Calculated properties

Pb3Co2Mn in Cmmm was studied in r2SCAN meta-GGA, where its net spin moment equals 1.22 μB/atom.